First-principles data

ωB97M-V/SMD//B3LYP-D4 gives the aqueous oxidation of the Si-C bond of Si(OH)2F-CH3 (a cluster model of a low-k organosilicate) by peracetic acid (3 further explicit waters, etchant at 1 mol/L, multistep oxidation) (remark: this method missed its lab check; probably too high, as this functional overestimates saddles with a long O-O bond) an electronic energy of transition state 2 with respect to the isolated reactants, C-O formation, Si-C cleavage and O-O cleavage of 84.3 kJ/mol. PBE0-D3(BJ)/SMD//B3LYP-D4 gives Si-N bond breaking by acid hydrolysis (H₃O⁺ in water, Si3N4 cluster model Si(NH₂)₂(OH)-NH₂) (with 3 extra explicit water molecules and 1 M etchant, via an associative route) (remark: this method missed its lab check) a ΔG of the second intermediate vs. separated reactants (adduct, 25 °C) of -9.1 kJ/mol, an Int3 adduct free energy vs. free reactants (25 °C) of -85.9 kJ/mol and a G(TS4) − G(separated reactants) for Si-N cleavage at 25 °C of -52.1 kJ/mol. DD-PBE0 on HSE06 geometries gives Bi on Si's site next to interstitial N in diamond cubic Si in Fd-3m (charge +1, spin 1/2, about Cs symmetry, nucleus: Si with 4 Si at 2.36 Å, 9.56 Å from the atom with the most spin) (remark: sensitive to the k-mesh) a spin density integrated over the atom's Voronoi cell of 0.019 electrons. r2SCAN predicts that an O atom (bonded to 4 Zn; 3.31 Å from the defect) at interstitial H (charge -1; as H on metal; nearest metals In at 1.8 Å, Zn at 1.8 Å, Zn at 2.8 Å, Zn at 2.9 Å and Zn at 3.0 Å) in amorphous In-Zn mixed oxide with a molar In-to-Zn ratio of 1:5 (remark: such values missed their lab check; a learned potential made the glass; usually not the lowest form at this charge; the sign means little, as η is near 1) has a ¹⁷O quadrupolar coupling constant C_Q of 1.70 MHz and a ηQ of 0.91. r2SCAN gives a regular Si–O bond near the interface in a HfO₂/SiO₂/Si(110) stack (1.0 Å into the amorphous SiO2 from interface 1, the upper (110) face of Si against SiO2, total charge 0, reaction: among the atoms of Si-O + H2, a step that breaks H-H and forms O-H and Si-H) (remark: one path at one site in one model; a more direct path may be much lower; may include a change elsewhere in the stack; not checked against measurements) an apparent activation energy relative to the separated neutral site and gas-phase H₂ of 2.23 eV. RPBE ΔSCF on r2SCAN+rVV10 geometries gives an N atom (bonded to 2 C and Hf; one of 2 alike) of intact adsorbed Hf(NEtMe)4 on bare Ir(111) (coverage 0.63 per nm²) (remark: its lab check passed, but had no case like this) an EB(N 1s) (EF = 0, calibrated to one experimental line) of 397.29 eV. LAK on r2SCAN geometries gives an In atom (bonded to 6 O at 2.14 to 2.25 Å) in amorphous In-Ga-Zn oxide (In:Ga:Zn = 10:1:1) (defect-free, quenched sample 5) (remark: such values missed their lab check, which had only other elements; a learned potential made the glass) an indium-115 quadrupolar coupling C_Q of 73 MHz. r2SCAN predicts that an In atom (neighbours O at 2.10, 2.13, 2.16, 2.16, 2.22 and 2.54 Å; nearest metal In at 3.13 Å; 2.95 Å from the defect) at interstitial H (charge +1; as a hydroxyl; nearest metals In at 2.6 Å, Zn at 2.6 Å, In at 2.7 Å, In at 2.7 Å and In at 3.0 Å) in amorphous In-Zn oxide (In:Zn = 2:1) (remark: such values missed their lab check, which had only other elements; a learned potential made the glass; includes a lasting rearrangement of the glass) has an indium-115 quadrupolar coupling C_Q of 252 MHz and a ηQ of 0.08. B3LYP-D4/C-PCM predicts that the INT2 structure on the aqueous-phase pathway for Ge–Si scission of Ge(SiH₃)(OH)₂-SiH₃ (a molecular model of SiGe) by the OH⁻ anion (1 further explicit water, etchant at 1 mol/L, associative path; at this point: with the bond broken and a new group on the center) has a Ge–Si_LG distance (LG: leaving group) of 3.941 Å. r2SCAN+rVV10 predicts that C₂H₄ on GaN(0001) where each top Ga atom carries either NH₂ (three in four) or NH₃ (one in four) (0.95 intact molecules per nm²) (remark: not checked against measurements; the slab has an unscreened polarization field) has an E_ads (negative for stable adsorption) of -0.24 eV. r2SCAN on HSE06 geometries gives a substitutional cobalt impurity at the hafnium site in zircon-type HfSiO₄ (charge -1, spin 2, about C2v symmetry, nucleus: O with 1 Si at 1.62 Å, 1 Hf at 2.10 Å and 1 Co at 2.12 Å, 2.12 Å from the atom with the most spin, mean of 2 alike) a CQ(¹⁷O) of 3.36 MHz and a spin density integrated over the atom's Voronoi cell of 0.132 electrons. RPBE predicts that Pd at the Σ9 (221)[1-10] symmetric tilt grain boundary in bcc Mo (one solute atom per 0.89 nm²) (remark: only its sign in r2SCAN was checked against measurements) has a change in ideal work of separation per segregant atom, Rice-Wang thermodynamic model, segregant at its most favourable site on either fracture surface (negative if embrittling) of -0.65 eV. PBEsol predicts that the Co impurity on the (111) surface of cubic Rh in Fm3̄m, no. 225 (substitutional Co in the topmost Rh layer midway between close-packed steps (type B, triangular microfacet), Co–Co spacing 8.0 Å in the step direction, unreconstructed vicinal (332) with 12.3 Å terraces) (remark: converged only to about 0.04 eV) has a WF shift vs. the pristine surface of 0.08 eV. PW6B95-D3(BJ)//ωB97X-D3(BJ) predicts that the homogeneous gas-phase protolytic reaction between Zr(NH₂)₂Cl₂ and NH₃ producing Zr(NH₂)₃Cl and HCl (remark: the same calculation in ωB97M-V missed its lab check on transition metals' reaction enthalpies) has a molar reaction enthalpy ΔrH at T = 298 K of 97.7 kJ/mol. HSE06 predicts that a V_O–H complex near the Ge(001)/GeO₂ interface (in the amorphous GeO₂, 0.4 Å away from interface 1) (remark: one site in one model; a metastable level; the passivant doesn't stay bonded at the defect; this method missed its lab check) has an Et − Ev (+1/0), Ge of 0.52 eV and an Et − Ev (0/-1), Ge of 0.14 eV. rev-vdW-DF2 predicts that the band of the symmetric C-H stretch of CH3 bonded to Si (3 modes per cell) at the reacting site after the step N-H* + SiMe3(NMe2) → N-SiMe3* + HNMe2 on β-Si₃N₄(101̄0) with NH₂ and NH coverages of 4.5 and 4.5 nm⁻² (supercell cross-section 1.3 nm²) (remark: not checked against measurements; the product may have lower forms) has a per-cell infrared absorption intensity for light polarized normal to the surface of 5.6 km/mol. transition-state theory on r2SCAN+rVV10 gives an isolated Ag adatom on Re(0001) (remark: this method missed its lab check on barriers; only a scale, as the barrier is under 3 kT) a rate constant k_hop(250 °C) per path, easiest direction of 1.1e+11 s⁻¹ and a rate constant k_hop(400 °C) per path, easiest direction of 1.9e+11 s⁻¹. HSE06 gives a substitutional gallium impurity at the aluminum site neighboring a substitutional zirconium impurity at the aluminum site in w-AlN (charge 0, spin 1/2, about Cs symmetry, nucleus: Al with 4 N at 1.85 to 1.90 Å, 3.21 Å from the atom with the most spin, mean of 2 alike) (remark: the isotropic part lacks core polarization) a principal ²⁷Al hyperfine coupling of smallest magnitude of 17.4 MHz, an intermediate-magnitude principal value of the ²⁷Al hyperfine tensor of 17.9 MHz and a ²⁷Al principal hyperfine constant Aii (largest in magnitude) of 21.8 MHz. r2SCAN+rVV10 gives the band of the Si-O stretch of OH bonded to Hf and Si (one mode per cell) at the reacting site after the step O-HfI3* + H2S → O-HfI2(SH)* + HI (earlier: HfI4 binds at O-H and loses I as HI) on α-cristobalite SiO₂(101) slab bearing 4.9 single silanols (≡Si-OH) per square nanometer of surface (supercell cross-section 1.6 nm²) (remark: such values missed their lab check in r2SCAN+rVV10; the product may have lower forms) a harm. freq. of 812 1/cm and a harmonic wavenumber after deuteration (H → D) of 791 1/cm. RPBE//rev-vdW-DF2 gives the reaction CH₃OH* → CH₂OH* + H* on Ru(101̄5) precovered with 2.2 TMM per nm² (1.35 nm² cell, tmm: trimethylenemethane) (remark: the layer rearranges into a lower form than its reference; the layer has a lower arrangement that the search missed; the barrier may be far too high, as the path may not begin at the reactant's lowest pose; counts from the reactant's rearranged layer; the top may be too high, as its layer is in a higher form than the reactant's; the search may have missed a lower arrangement of the layer) an ETS − EIS, with the adsorbed reactant as initial state of 0.59 eV and a reverse activation barrier from the separately adsorbed products of 0.71 eV. RPBE//rev-vdW-DF2 gives SiH₂I₂ adsorbate on RuSi(110) in the CsCl structure, terminated by both Ru and Si, carrying 7.2 preadsorbed Cl per nm² (cell cross-section 0.97 nm^2) (remark: the same calculation in rev-vdW-DF2 missed its lab check on clean surfaces; the layer rearranges into a higher form than its reference, and a lower one may exist; an adsorbed state may be short-lived; it may split as it lands; it binds differently on the clean surface) an adsorption energy difference from the bare surface (positive if weaker) of 1.46 eV. r2SCAN predicts that a substitutional carbon impurity at the silicon site neighboring hydrogen in an interstitial position in zincblende SiGe (ordered alloy, total magnetic moment 1 μB for q = 0 and 0 μB for q = -1, metastable configuration for q = -1) (remark: the same atoms are lower as another defect; such barriers missed their lab check, and real ones can be far lower) has a classical electron-capture energy barrier from the crossing of the configuration-coordinate curves, initial charge 0 of 0.00 eV, a Marcus barrier for electron capture in charge state 0 of 0.00 eV and a Marcus barrier height for hole trapping at the defect with charge -1 of 0.46 eV. optB88-vdW//rev-vdW-DF2 gives the process that consumes MoCl₄(g) and 3 SiH₃CH₃(g) to deposit MoSi₂(s) and evolve SiCl₄(g), 3 H₂(g) and 3 CH₄(g) (remark: this method missed its lab check, putting depositions too far uphill) an electronic contribution to the reaction energy of -4.56 eV, a reaction Gibbs energy at 200 °C with all gaseous species at partial pressures of 1 bar of -5.56 eV, a reaction Gibbs energy at 300 °C with all gaseous species at partial pressures of 1 bar of -5.78 eV and a reaction Gibbs energy at 400 °C with all gaseous species at partial pressures of 1 bar of -6.00 eV. HSE06 predicts that a substitutional silver impurity at the aluminum site in α-Al₂O₃ (charge 0, spin 1, about C3 symmetry, nucleus: O with 3 Al at 1.82 to 1.95 Å and 1 Ag at 2.04 Å, 2.04 Å from the atom with the most spin, mean of 3 alike) has a ¹⁷O isotropic hyperfine coupling constant of -29.8 MHz, an axial component of the ¹⁷O hyperfine tensor, (A∥ − A_iso)/2 of -16.1 MHz, a CQ(¹⁷O) of -3.39 MHz, a quadrupolar asymmetry parameter ηQ of 0.86, a spin density integrated over the atom's Voronoi cell of 0.176 electrons and a s-orbital spin population in the atom's PAW sphere of 0.008 electrons.